DFT results

Within r2SCAN, monoclinic Mg3Pd2Si (magnesium palladium silicide) in C2/m (remark: metallic, and in good metals electrons carry most of the heat) is found to have a B/G of 3.18, a longitudinal speed of sound of 4.58 km/s, a transverse wave speed c_T of 2.16 km/s, a mean sound velocity v_m of 2.43 km/s, a Debye temp. of 278 K and a theoretical minimum κ_L of 0.73 W/m·K. tetragonal SrMgGe (strontium magnesium germanide) in P4/nmm was studied in r2SCAN, where its B/G equals 1.31, its longitudinal speed of sound equals 4.76 km/s, its transverse wave speed c_T equals 2.93 km/s, its mean sound velocity v_m equals 3.23 km/s, its Debye temp. equals 324 K and its theoretical minimum κ_L equals 0.67 W/m·K.